Calculated properties

Crystal & Case & Theory & Shortest bond from adsorbate Hf to surface Cu [Å] & Shortest bond from adsorbate Cl to surface Cu [Å] & Largest change in Hf-Cl bond length on adsorption [Å] \\
\hline
HfCl$_4$ on clean Cu(100) & intact molecule, surface coverage 0.99 nm^-2 & r2SCAN+rVV10 & 2.42 & 2.42 & 0.148 \\